Compound & Space group & Case & Theory & Remark & Result \\
\hline
monoclinic ordered AgIn0.5Ga0.5O2 & #12 & - & r²SCAN & - & ρ 7.230 g/cc; average nearest-neighbor distance 2.046 Å; unit-cell parameter a 12.63 Å; cell parameter along the b axis 3.126 Å; c 5.451 Å; conventional unit-cell parameter β 97.69 deg \\
NaHTa2O6 & R3 & - & vdW-DF & doubtful & directionally averaged hole effective mass (harmonic mean) 2.961 mₑ \\
tetragonal Fe4Mn & #139 & - & LAK & - & calculated band gap 0.00 eV \\
Ge2Sc2Te5 & P-3m1 & - & HSEsol & - & calculated band gap 1.10 eV \\
Sn5Si & P-3m1 & - & r²SCAN & - & compression modulus 48 GPa \\
hexagonal InTe & #194 & +1.6% uniaxial deformation along [11-20], cell otherwise fixed & LDA & - & minimum optical phonon frequency ω_min at the Γ point (imaginary modes negative) 18.03 cm⁻¹ \\
rhombohedral ordered ZnS0.2Se0.8 & #160 & biaxially strained by +1% in the (0001) plane & GGA-PBEsol & - & ε⊥ (normal to the (0001) plane) -0.648 % \\
AlCl4Li & - & freestanding sheet & SevenNet-l3i5 (machine-learned potential) & - & minimum optical phonon frequency ω_min at the Γ point (imaginary modes negative) 104.8 cm⁻¹ \\
VNbSiN & R3m & at 4.5 GPa & r²SCAN & - & volume per atom 12.3 Å3/atom \\
DyYN2 & P4/mmm & - & MACE-MPA-0 (machine-learned potential) & - & compression modulus 160 GPa \\
trigonal C3Ta2Zr & #164 & +1.6% strain applied along the [0001] axis & optB88-vdW & - & volume per atom 11.9 Å3/atom \\
trigonal N3NbTaV & #156 & +3% strain applied along the [0001] axis & LDA & - & volume per atom 9.9 Å3/atom \\